Computed values

* rhombohedral ZrCl (space group R-3m, #166), 2D form, 3 monolayers: DFT (LDA) energy of cleavage 0.20 J/m2
* SiSn (space group I-4m2), Ga substituting for Sn (next to 2 Si and 2 Sn), 16.7% Ga: MS2 DOS within ~0.4 eV of E<sub>F</sub> 0.173 states/eV per atom
* trigonal V<sub>2</sub>NbBC<sub>2</sub> (space group P3m1, #156): MACE-MPA-0 (machine-learned potential) atomic volume 10.0 Å3/atom
* WS2 (space group P63/mmc), sheet, 1 layer: PBE+D3(BJ) hole conductivity effective mass (directional harmonic mean) 0.419 m0
* Hf2N2O (space group I4/mmm), neutral Hf vacancy, 25-atom cell: DFT-PBE (remark: doubtful: the moment doesn't fit the electron count, so bands are partly filled on this k-mesh) M<sub>tot</sub> per cell 3.702 μB, maximum atom-resolved spin moment 0.577 μB
* tetragonal Zr<sub>2</sub>GeSiO<sub>8</sub> (space group I-4, #82): DFT-PBEsol one-third of the trace of the high-frequency dielectric tensor 4.759, directionally averaged long-wavelength refractive index 2.181, refractive index difference n<sub>e</sub> − n<sub>o</sub> -0.037
* tetragonal YScAs<sub>2</sub> (space group P4/mmm, #123), (110) surface plane, film 8.4 angstroms in thickness: PBE+SOC calculated bandgap 0.00 eV
* monoclinic Ti<sub>2</sub>W<sub>2</sub>Cu (space group Cm, #8): optB88-vdW DOS within ~0.4 eV of E<sub>F</sub> 0.990 states/eV per atom
* trigonal NbMoSSe<sub>3</sub> (space group P3m1, #156), Ta<sub>Nb</sub> center (next to 3 S and 3 Se), 16.7% Ta doping: optB86b-vdW DOS within ~0.4 eV of E<sub>F</sub> 0.372 states/eV per atom
* trigonal Cr<sub>5</sub>P<sub>4</sub>I<sub>4</sub> (space group P3m1, #156), S<sub>I</sub> center (3-fold site), 1 out of 8: DFT-PBEsol substitutional energy -0.36 eV
* BiSb<sub>3</sub>Te<sub>6</sub>, 2D form: PBE+D3 E<sub>vac</sub> − E<sub>VBM</sub> 4.87 eV
* ZrO2 (space group Pca21), N substituting for O (3-fold site), 1 in 16: HSE06@PBE calculated energy gap between occupied and unoccupied states 2.618 eV, M<sub>tot</sub> per cell 1 μB